Relaxed structures from a DFT study of the reaction Si3H8* → SiH3SiHSiH3* + H* on Si-terminated TaSi2(10-12) precovered with 15.7 F per nm²

They can include metastable forms and reference structures, such as a clean host or a free molecule. Learned potentials proposed many of the starting structures, and made any amorphous part.

A slab (F24Si60Ta27), relaxed in rev-vdW-DF2 with the first 45 atoms held:
111
Lattice="14.3049 0 0 -4.6427 10.6756 0 0 0 27.5" pbc="T T F"
Si 10.787 1.638 6
Si 6.519 2.264 6.038
Si -0.298 5.197 6
Si 9.74 5.822 6.038
Si 2.923 8.755 6
Si -1.344 9.381 6.038
Si 13.721 0.529 6.488
Si 2.636 4.087 6.488
Si 5.857 7.646 6.488
Ta 8.317 0.564 6.88
Si 4.068 1.101 6.86
Ta 11.538 4.123 6.88
Si 7.289 4.66 6.86
Ta 0.454 7.681 6.88
Si 10.509 8.218 6.86
Ta 0.257 3.004 7.31
Ta 3.478 6.563 7.31
Ta 6.698 10.121 7.31
Ta 1.67 0.107 7.74
Ta 4.891 3.665 7.74
Ta 8.112 7.224 7.74
Si 9.069 3.049 7.759
Si -2.015 6.607 7.759
Si 1.205 10.166 7.759
Si 12.182 1.921 8.132
Si 1.098 5.48 8.132
Si 4.319 9.038 8.132
Si 6.761 2.045 8.581
Si 2.493 2.671 8.62
Si 9.981 5.604 8.581
Si 5.714 6.229 8.62
Si -1.103 9.162 8.581
Si 8.935 9.788 8.62
Si 9.695 0.936 9.069
Si -1.389 4.494 9.069
Si 1.831 8.053 9.069
Si 0.042 1.508 9.442
Si 3.263 5.067 9.442
Si 6.483 8.625 9.442
Ta 4.291 0.971 9.461
Ta 7.512 4.53 9.461
Ta 10.733 8.088 9.461
Ta 10.536 3.411 9.891
Ta -0.548 6.97 9.891
Ta 2.672 10.528 9.891
Ta 11.941 0.545 10.336
Si 5.07 3.467 10.336
Ta 0.843 4.058 10.279
Si 8.265 6.996 10.309
Ta 4.097 7.667 10.319
Si -2.795 10.557 10.36
Si 8.162 2.345 10.735
Si 11.383 5.877 10.702
Si 0.294 9.42 10.707
Si 1.683 6.629 11.129
Si 9.207 9.628 11.14
Si 2.766 2.477 11.214
Si 4.935 10.182 11.23
Si 12.797 3.124 11.274
Si 5.995 6.035 11.319
Si 5.667 1.4 11.692
Si 8.801 4.93 11.681
Si -2.185 8.475 11.665
Ta 3.55 5.019 11.934
Ta 0.349 1.369 11.979
Ta 6.817 8.497 11.973
Si -0.78 5.495 12.089
Si 2.43 9.045 12.125
Si 10.237 2.033 12.224
Ta 3.382 0.219 12.42
Ta 9.754 7.399 12.363
Ta 6.54 3.771 12.494
Ta 7.918 0.848 12.806
Si 1.283 4.249 12.799
Si 12.341 0.777 12.944
Ta 11.143 4.593 12.939
Ta 0.049 7.891 12.877
Si 4.285 7.609 12.959
F 7.949 7.516 13.44
Si 2.103 6.482 13.563
F 7.198 9.943 13.643
Si 0.943 10.277 13.625
F 0.854 2.91 13.723
Si 4.294 3.326 13.793
F 10.573 6.415 13.96
Si -3.806 10.515 14.032
F 3.639 1.752 14.071
F 9.983 8.919 14.085
Si 8.401 3.07 14.152
Si 11.963 2.523 14.438
F -2.185 10.151 14.383
F 9.642 4.159 14.535
F -1.183 7.138 14.588
F 4.342 10.458 14.551
F 6.455 0.608 14.659
F 0.677 9.074 14.806
Si -1.546 5.473 14.907
Si 4.525 8.843 14.93
Si 6.505 5.004 14.968
F 5.361 6.172 15.041
F 3.748 3.843 15.227
F -0.056 5.047 15.336
F 10.807 2.001 15.445
F 7.811 5.822 15.417
F 0.379 0.321 15.481
F -1.112 2.655 15.469
F 8.205 2.523 15.65
F 5.886 8.838 15.728
F 3.352 8.566 15.96
F 6.164 4.13 16.264
F -2.336 5.65 16.278
